single Br_Al defect 1.1 Å beneath the Al-terminated Al3Ti(110) surface, Br shifts off the site during geometry optimization | RPBE on rescaled rev-vdW-DF2 geometries (remark: the same calculation in rev-vdW-DF2 missed its lab check on pure metals) | substitution energy (Br taken from gaseous HBr minus ½ H2, Al returned to solid Al): 1.02 eV | segregation energy (from the like site 4.0 Å deep, negative if this site is favored): -1.37 eV
Mo in place of one Ru atom 2.3 Å below the Ru(10-11) surface | rev-vdW-DF2 (remark: this method missed its lab check on pure metals) | substitution energy (Mo taken from solid Mo, Ru returned to solid Ru): -0.53 eV | segregation energy (from the like site 4.4 Å deep, negative if this site is favored): -0.24 eV
C_Co in CoSi2(110) (Co/Si-terminated, site depth 3.8 Å) | rev-vdW-DF2 (remark: this method missed its lab check on pure metals) | substitution energy (C taken from gaseous CH4 minus 2 H2, Co returned to ferromagnetic solid Co): 4.15 eV
Ta in place of one Al atom 4.0 Å below the Al-terminated Al3Ta(110) surface | r2SCAN+rVV10 on rescaled rev-vdW-DF2 geometries (remark: the same calculation in rev-vdW-DF2 missed its lab check on pure metals) | substitution energy (Ta taken from solid Ta, Al returned to solid Al): 0.99 eV